compound, symmetry, case, observed, method, polycrystalline transverse sound velocity [km/s], θ_D from elastic constants [K]
Ru2RhAl3, #164, -, -, PET-OMAD-S (machine-learned potential), 3.654, 513.6
Ba3SrTe4, #221, -, -, PET-OMAD-S (machine-learned potential), 1.808, 174.5
MgTiB4, Pmmm, -, -, PET-OMAD-S (machine-learned potential), 7.150, 1126
B2NP, P3m1, +2.4% uniaxial strain along [1-100], -, PBEsol, 7.516, 1191
Be2ZnCu3, #164, -, -, PET-OMAD-S (machine-learned potential), 2.735, 416.2
rutile GeO2, P42/mnm, +1.5% biaxial strain in the (001) plane, "unstrained GeO2 (rutile, P42/mnm): transverse speed of sound = 4.9 km/s (298 K); unstrained GeO2 (tetragonal, P42/mnm): Debye temperature = 870 K", PBEsol, 4.558, 707.1
K4ZnAsP, #160, -, -, PBEsol, 1.921, 196.1
Si2GeSn, #42, -0.5% axial strain in the [010] direction, -, PBEsol, 2.811, 318.5